Relaxed structures from a DFT study of the reaction SiH3N(CH3)2* → N(CH3)2* + SiH3* on Si-terminated CoSi2(111) precovered with 6.3 CH2CHCH2 per nm²

They can include metastable forms and reference structures, such as a clean host or a free molecule. Learned potentials proposed many of the starting structures, and made any amorphous part.

A slab (C21Co36H35Si72), relaxed in rev-vdW-DF2 with the first 54 atoms held:
164
Lattice="11.3475 0 0 -5.6737 9.8272 0 0 0 32.5" pbc="T T F"
Si 0 2.184 6
Si 3.783 2.184 6
Si 7.565 2.184 6
Si -1.891 5.46 6
Si 1.891 5.46 6
Si 5.674 5.46 6
Si -3.782 8.735 6
Si 0 8.735 6
Si 3.783 8.735 6
Co 1.891 1.092 6.772
Co 5.674 1.092 6.772
Co 9.456 1.092 6.772
Co 0 4.368 6.772
Co 3.783 4.368 6.772
Co 7.565 4.368 6.772
Co -1.891 7.643 6.772
Co 1.891 7.643 6.772
Co 5.674 7.643 6.772
Si 0 0 7.544
Si 3.783 0 7.544
Si 7.565 0 7.544
Si -1.891 3.276 7.544
Si 1.891 3.276 7.544
Si 5.674 3.276 7.544
Si -3.783 6.552 7.544
Si 0 6.552 7.544
Si 3.783 6.552 7.544
Si 1.891 1.092 9.088
Si 5.674 1.092 9.088
Si 9.456 1.092 9.088
Si 0 4.368 9.088
Si 3.783 4.368 9.088
Si 7.565 4.368 9.088
Si -1.891 7.643 9.088
Si 1.891 7.643 9.088
Si 5.674 7.643 9.088
Co 0 0 9.861
Co 3.783 0 9.861
Co 7.565 0 9.861
Co -1.891 3.276 9.861
Co 1.891 3.276 9.861
Co 5.674 3.276 9.861
Co -3.783 6.552 9.861
Co 0 6.552 9.861
Co 3.783 6.552 9.861
Si 0 2.184 10.633
Si 3.783 2.184 10.633
Si 7.565 2.184 10.633
Si -1.891 5.46 10.633
Si 1.891 5.46 10.633
Si 5.674 5.46 10.633
Si -3.782 8.735 10.633
Si 0 8.735 10.633
Si 3.783 8.735 10.633
Si 1.897 3.254 12.134
Si 5.679 3.264 12.137
Si 9.438 3.255 12.136
Si 0 6.538 12.134
Si 3.789 6.542 12.143
Si 7.558 6.535 12.144
Si -1.897 9.796 12.136
Si 1.888 9.807 12.14
Si 5.659 9.795 12.139
Co -0.022 2.151 12.994
Co 3.771 2.154 13.006
Co 7.545 2.164 13.026
Co -1.905 5.44 13.017
Co 1.895 5.441 13.01
Co 5.673 5.443 13.032
Co -3.812 8.706 13.028
Co -0.026 8.7 13.022
Co 3.758 8.718 13.036
Si 1.891 1.062 13.519
Si 5.677 1.063 13.523
Si -0.001 4.35 13.482
Si 3.803 4.349 13.532
Si 9.447 1.084 13.557
Si 7.564 4.364 13.576
Si -1.911 7.637 13.563
Si 1.882 7.638 13.563
Si 5.66 7.633 13.588
Si 0.738 2.557 15.194
Si -1.148 5.858 15.238
Si 2.681 5.883 15.229
Si 4.574 2.549 15.251
Si 8.287 2.616 15.294
Si 6.41 5.894 15.348
Si -3.102 9.121 15.325
Si 0.687 9.125 15.31
Si 4.444 9.164 15.33
Co 0.807 4.766 15.521
Co 2.662 1.512 15.585
Co 6.449 1.482 15.588
Co 10.196 1.542 15.642
Co 4.559 4.732 15.629
Co 8.329 4.808 15.657
Co -1.184 8.036 15.66
Co 2.585 8.036 15.689
Co 6.34 8.088 15.687
Si 2.645 3.668 16.37
Si -1.072 3.728 16.525
Si 4.502 0.404 16.605
Si 0.701 6.882 16.56
Si 8.281 0.421 16.65
Si 0.713 0.466 16.655
Si 6.463 3.681 16.675
Si -3.041 6.991 16.721
Si 4.489 6.968 16.68
C 4.558 0.361 18.508
C 8.687 0.35 18.528
C 1.149 0.791 18.516
H 1.542 1.82 18.519
H 7.887 3.088 18.539
C 6.793 3.227 18.543
C -0.594 4.004 18.507
H 5.056 5.499 18.455
H 3.334 5.799 18.492
C 0.435 6.343 18.542
C 4.313 6.31 18.504
H -4.328 7.982 18.518
H 3.875 9.483 18.481
H 2.044 0.155 18.624
H 6.363 2.214 18.6
C -0.639 5.414 18.622
H -1.636 5.843 18.602
H 7.044 6.217 18.623
C -3.659 7.115 18.6
H 5.619 0.146 18.735
H 3.942 2.494 18.68
H 0.375 3.518 18.655
H 9.093 1.327 18.831
H 1.418 5.962 18.841
H -1.657 9.292 18.858
H -1.418 3.475 19.003
H 0.187 7.316 18.989
C 4.133 1.584 19.268
H 1.689 8.647 19.357
C 2.065 9.658 19.54
C 0.264 0.576 19.691
C 6.388 3.97 19.765
C 4.512 7.052 19.775
H 5.437 9.435 19.77
H 5.322 4.167 19.9
C -2.928 7.168 19.9
H 5.512 7.46 19.945
H -2.422 6.256 20.222
C 3.988 1.649 20.595
H -3.445 9.127 20.597
C 7.377 0.462 20.665
C 0.088 1.447 20.692
H 0.581 2.422 20.703
H 8.29 4.101 20.705
H 2.612 6.737 20.686
C 7.218 4.318 20.755
C 3.617 7.161 20.763
C -2.925 8.185 20.772
H 7.734 1.466 20.905
H 3.689 2.576 21.089
H 4.167 0.785 21.238
H 1.021 9.825 21.38
H -0.549 1.203 21.545
H 6.859 4.823 21.652
H 3.854 7.688 21.688
H -2.403 8.089 21.727
